Simulation summary

rev-vdW-DF2 predicts that an ordered monolayer of the aminosilane C15H35NOSi (O-H* + R-SiMe2(NMe2) → O-SiMe2R* + HNMe2, R = 11-hydroxyundecyl) on 4H-SiC(0001), with one OH on each top Si atom (3.05 molecules per nm², 1 per cell) (remark: on the hexagonally stacked one of this polytype's two terraces) has a number of gauche bonds in the tails of 0 per cell, a mean number of bonds to the surface of 1 per molecule and a bond length from the molecule's Si to the surface's O of 1.68 Å.
rev-vdW-DF2 gives an ordered monolayer of the carboxylic acid C12H24O3 (R-COOH → RCOO* + ½ H2, R = 11-hydroxyundecyl) on bare Ta(110) (3.72 molecules per nm², 2 per cell) (remark: a carboxylate has bent over, and binds through its carbon too) a number of gauche bonds in the tails of 0 per cell, a mean number of bonds to the surface of 8 per molecule, a mean bond length from the molecule's O to the surface's Ta of 2.25 Å and a mean bond length from the molecule's C to the surface's Ta of 2.54 Å.
rev-vdW-DF2 gives an ordered monolayer of the carboxylic acid C12H24O2 (R-COOH → RCOO* + ½ H2, R = undecyl) on Ag(111) (clean surface) (5.56 molecules per nm², 2 per cell) a number of gauche bonds in the tails of 0 per cell, a mean number of bonds to the surface of 2.5 per molecule and a mean bond length from the molecule's O to the surface's Ag of 2.32 Å.
rev-vdW-DF2 predicts that an ordered monolayer of the thiol C11H24S (R-SH → RS* + H*, R = undecyl, H* on a surface anion) on clean rutile SnO₂(110) (3.11 molecules per nm², 2 per cell) (remark: sensitive to the slab's thickness) has a number of gauche bonds in the tails of 0 per cell, a mean number of bonds to the surface of 1 per molecule and a mean bond length from the molecule's S to the surface's Sn of 2.51 Å.
rev-vdW-DF2 gives an ordered monolayer of the thiol C18H38S (R-SH → RS* + ½ H2, R = octadecyl) on pristine RuAl(110) (5.32 molecules per nm², 2 per cell) (remark: r2SCAN+rVV10's magnetism here may be an artefact) a number of gauche bonds in the tails of 0 per cell, a mean number of bonds to the surface of 2 per molecule and a mean bond length from the molecule's S to the surface's Ru of 2.34 Å.
rev-vdW-DF2 predicts that an ordered monolayer of the carboxylic acid C13H26O2 (R-COOH → RCOO* + H*, R = dodecyl, H* on a surface anion) on bare GaN(10-10) (3.04 molecules per nm², 1 per cell) has a number of gauche bonds in the tails of 0 per cell, a mean number of bonds to the surface of 2 per molecule and a mean bond length from the molecule's O to the surface's Ga of 1.98 Å.
rev-vdW-DF2 gives an ordered monolayer of the phosphonic acid C10H6F17O3P (R-PO(OH)2 → RPO3H* + ½ H2, R = 1H,1H,2H,2H-perfluorodecyl) on Ti(0001) (clean surface) (2.69 molecules per nm², 1 per cell) (remark: r2SCAN+rVV10's magnetism here may be an artefact; a packing that reacted further is lower, so the layer may not last; without spin, though the layer may be magnetic) a number of gauche bonds in the tails of 0 per cell, a mean number of bonds to the surface of 6 per molecule and a mean bond length from the molecule's O to the surface's Ti of 2.25 Å.
rev-vdW-DF2 gives an ordered monolayer of the phosphonic acid C18H39O3P (R-PO(OH)2 → RPO3H* + ½ H2, R = octadecyl) on pristine TiN(100) (4.48 molecules per nm², 2 per cell) a number of gauche bonds in the tails of 0 per cell, a mean number of bonds to the surface of 2 per molecule and a mean bond length from the molecule's O to the surface's Ti of 2.06 Å.
rev-vdW-DF2 predicts that an ordered monolayer of the phosphonic acid C12H27O3P (R-PO(OH)2 → RPO3H* + ½ H2, R = dodecyl) on bare TiC(100) (4.29 molecules per nm², 2 per cell) has a number of gauche bonds in the tails of 0 per cell, a mean number of bonds to the surface of 2 per molecule and a mean bond length from the molecule's O to the surface's Ti of 2.06 Å.
rev-vdW-DF2 gives an ordered monolayer of the sulfonic acid C8H18O3S (R-SO3H → RSO3* + H*, R = octyl, H* on a surface anion) on clean rutile TiO₂(110) (2.61 molecules per nm², 1 per cell) (remark: sensitive to the slab's thickness) a number of gauche bonds in the tails of 0 per cell, a mean number of bonds to the surface of 2 per molecule and a mean bond length from the molecule's O to the surface's Ti of 2.09 Å.
rev-vdW-DF2 predicts that an ordered monolayer of the thiol C11H24S (R-SH → RS* + ½ H2, R = undecyl) on pristine NiAl(110) (3.46 molecules per nm², 2 per cell) has a number of gauche bonds in the tails of 0 per cell, a mean number of bonds to the surface of 2 per molecule, a mean bond length from the molecule's S to the surface's Ni of 2.29 Å and a mean bond length from the molecule's S to the surface's Al of 2.37 Å.
rev-vdW-DF2 gives an ordered monolayer of the thiol C8H18S (R-SH → RS* + ½ H2, R = octyl) on Pd(111) (clean surface) (3.81 molecules per nm², 1 per cell) (remark: r2SCAN+rVV10's magnetism here may be an artefact) a number of gauche bonds in the tails of 0 per cell, a mean number of bonds to the surface of 3 per molecule and a mean bond length from the molecule's S to the surface's Pd of 2.43 Å.
rev-vdW-DF2 predicts that an ordered monolayer of the phosphonic acid C11H26NO3P (R-PO(OH)2 → RPO3H* + ½ H2, R = 11-aminoundecyl) on bare Ir(111) (3.93 molecules per nm², 1 per cell) has a number of gauche bonds in the tails of 0 per cell, a mean number of bonds to the surface of 2 per molecule and a mean bond length from the molecule's O to the surface's Ir of 2.16 Å.
rev-vdW-DF2 predicts that an ordered monolayer of the carboxylic acid C11H5F17O2 (R-COOH → RCOO* + ½ H2, R = 1H,1H,2H,2H-perfluorodecyl) on Re(0001) (clean surface) (2.54 molecules per nm², 1 per cell) has a number of gauche bonds in the tails of 0 per cell, a mean number of bonds to the surface of 2 per molecule and a mean bond length from the molecule's O to the surface's Re of 2.12 Å.
rev-vdW-DF2 predicts that an ordered monolayer of the silanetriol C4H12O3Si (O-H* + R-Si(OH)3 → O-Si(OH)2R* + H2O, R = butyl) on Si(111), with one OH on each top Si atom (3.91 molecules per nm², 2 per cell) (remark: the silanes aren't cross-linked) has a number of gauche bonds in the tails of 0 per cell, a mean number of bonds to the surface of 1 per molecule and a mean bond length from the molecule's Si to the surface's O of 1.65 Å.
rev-vdW-DF2 predicts that an ordered monolayer of the alkyne C6H10 (R-C≡CH → RCC* + ½ H2, R = butyl) on Au(111) (clean surface) (4.58 molecules per nm², 1 per cell) (remark: without the herringbone reconstruction) has a number of gauche bonds in the tails of 0 per cell, a mean number of bonds to the surface of 3 per molecule and a mean bond length from the molecule's C to the surface's Au of 2.29 Å.
rev-vdW-DF2 gives an ordered monolayer of the phosphonic acid C11H25O3P (R-PO(OH)2 → RPO3H* + ½ H2, R = undecyl) on Rh(111) (clean surface) (3.22 molecules per nm², 1 per cell) a number of gauche bonds in the tails of 0 per cell, a mean number of bonds to the surface of 2 per molecule and a mean bond length from the molecule's O to the surface's Rh of 2.12 Å.
rev-vdW-DF2 predicts that an ordered monolayer of the phosphonic acid C4H11O3P (R-PO(OH)2 → RPO3H* + ½ H2, R = butyl) on Pt(111) (clean surface) (5 molecules per nm², 1 per cell) (remark: includes a rearrangement of the surface) has a number of gauche bonds in the tails of 0 per cell, a mean number of bonds to the surface of 2 per molecule and a mean bond length from the molecule's O to the surface's Pt of 2.17 Å.
rev-vdW-DF2 gives an ordered monolayer of the alcohol C10H5F17O (R-OH → RO* + H*, R = 1H,1H,2H,2H-perfluorodecyl, H* on a surface anion) on bare wurtzite ZnO(10-10) (2.98 molecules per nm², 1 per cell) (remark: protons moved, so the layer isn't quite the equation's product) a number of gauche bonds in the tails of 0 per cell, a mean number of bonds to the surface of 1 per molecule and a bond length from the molecule's O to the surface's Zn of 2.05 Å.
rev-vdW-DF2 gives an ordered monolayer of the aminosilane C16H37NSi (O-H* + R-SiMe2(NMe2) → O-SiMe2R* + HNMe2, R = dodecyl) on hydroxylated monoclinic ZrO2(-111), with 4.5 bridging OH per nm² (2.25 molecules per nm², 1 per cell) (remark: includes a rearrangement of the surface) a number of gauche bonds in the tails of 0 per cell, a mean number of bonds to the surface of 1 per molecule and a bond length from the molecule's Si to the surface's O of 1.66 Å.
rev-vdW-DF2 predicts that an ordered monolayer of the phosphonic acid C18H39O3P (R-PO(OH)2 → RPO3H* + H*, R = octadecyl, H* on a surface anion) on pristine AlN(10-10) (3.24 molecules per nm², 1 per cell) (remark: protons moved, so the layer isn't quite the equation's product) has a number of gauche bonds in the tails of 0 per cell, a mean number of bonds to the surface of 2 per molecule and a mean bond length from the molecule's O to the surface's Al of 1.76 Å.
rev-vdW-DF2 gives an ordered monolayer of the amine C12H27N (R-NH2 → RNH2*, R = dodecyl) on clean rutile GeO₂(110) (3.74 molecules per nm², 2 per cell) (remark: sensitive to the slab's thickness) a number of gauche bonds in the tails of 0 per cell, a mean number of bonds to the surface of 1 per molecule and a mean bond length from the molecule's N to the surface's Ge of 2.12 Å.
rev-vdW-DF2 predicts that an ordered monolayer of the sulfonic acid C10H5F17O3S (R-SO3H → RSO3* + ½ H2, R = 1H,1H,2H,2H-perfluorodecyl) on bare Ru(0001) (2.27 molecules per nm², 1 per cell) has a number of gauche bonds in the tails of 0 per cell, a mean number of bonds to the surface of 3 per molecule and a mean bond length from the molecule's O to the surface's Ru of 2.23 Å.